{"compound": "AlGa₂Li₃S₆", "system": "freestanding sheet", "method": "r2SCAN+rVV10", "E_vac − E_VBM [eV]": 7.3}
{"compound": "CCrNbSi", "space_group": "No. 160", "system": "at 6 gigapascals", "method": "PBE", "V/N [A^3/atom]": 12}
{"compound": "Fe₂Ni", "space_group": "No. 139", "system": "(001)-plane biaxial strain: +1.6%", "method": "MACE-MPA-0 (machine-learned potential)", "strain energy [meV atom⁻¹]": 3.435, "average in-plane stress (tensile positive) [GPa]": 2.763}
{"compound": "HgZn4Se4Te", "space_group": "Imm2", "system": "+2.4% biaxial strain in the (001) plane", "method": "r²SCAN", "harmonic mean of the directional hole effective masses [mₑ]": 0.212}
{"compound": "KMgSb", "space_group": "No. 129", "system": "fixed KMgBi cell", "method": "AM05", "remark": "without LO-TO splitting", "top zone-centre optical mode [1/cm]": 262}
{"compound": "hafnium zirconate", "space_group": "No. 11", "system": "(001)-plane biaxial strain: +0.8%", "method": "PBEsol", "first-shell Zr bond distance (max.) [angstrom]": 2.080, "εzz (z normal to the (001) plane) [%]": -0.620}
{"compound": "O₆OsTc", "space_group": "No. 123", "system": "at 8 gigapascals", "method": "RPBE", "V/N [A^3/atom]": 13}
{"compound": "YAlN2", "space_group": "P3m1", "method": "GW (G₀W₀@PBE)", "calculated band gap [eV]": 2.5}
{"compound": "CCrMo₃N₃", "space_group": "No. 6", "method": "PBEsol", "cell length a [angstrom]": 5.507, "b-axis lattice constant [angstrom]": 2.821, "lattice parameter c [angstrom]": 5.580, "density [g/cm³]": 8.642, "average nearest-neighbor distance [angstrom]": 2.102, "angle β between the conventional lattice vectors a and c [deg]": 119.2}
{"compound": "AlB₅N₆", "space_group": "No. 155", "system": "uniaxially strained by -0.8% along [112̄0]", "method": "GFN1-xTB (tight binding)", "remark": "doubtful: it relaxed to a cell whose proportions differ from the given one's by over 8%", "harmonic mean of the directional hole effective masses [mₑ]": 2.912, "strain energy [meV atom⁻¹]": -10.46, "uniaxial normal stress (compression negative) [GPa]": 3.904}
{"compound": "wurtzite boron monoarsenide", "space_group": "No. 186", "method": "HSE06@PBE", "calculated band gap [eV]": 1.8, "measured": "BAs (zincblende, F-43m): band gap = 1.82 eV"}
{"compound": "CaFNSr", "space_group": "No. 160", "system": "(0001)-plane biaxial strain: +1%", "method": "PBEsol", "V/N [A^3/atom]": 17}